Computed values

Formula; Symmetry; Functional; Remark; Calculated electronic band gap [eV]; measured
rhombohedral Eu2Y3P4; R-3m; r²SCAN; -; 0.00; -
orthorhombic LiNi3O4; Cmmm; HSE; -; 1.64; -
TlPO2F2; P21/m; HSE; -; 5.66; -
CsLiSO4; F-43m; DD-r2SCANH with spin-orbit coupling; -; 9.81; -
monoclinic CdTeO4; P2/c; HSE; -; 2.32; -
tetragonal TlCu2Te2; I4/mmm; r²SCAN; -; 0.00; -
K2NaP; P63/mmc; HSE; -; 1.03; -
CaB2C6; P6/mmm; r²SCAN; -; 0.00; -
orthorhombic AgVF7; Cmcm; r2SCAN+U; -; 1.02; -
cubic Ra2DyBiO6; Fm-3m; HSE; 4f levels left out; 3.72; -
tetragonal KMgFe4As4; P4/mmm; r²SCAN; -; 0.00; -
trigonal BaMgAsH; P3m1; DD-RSH-CAM with spin-orbit coupling; -; 2.65; -
orthorhombic AgBiS2; Pnma; HSE; -; 1.77; AgBiS2 (phase not stated): band gap 0.9 eV (reflectivity)
monoclinic LiPbOCl; C2/m; an optimally tuned hybrid with spin-orbit coupling; -; 4.65; -
trigonal CaCd2S3; P-3m1; HSE06 with spin-orbit coupling; -; 2.54; -
Cs3NaMo2O8; P-3m1; HSE; -; 6.25; -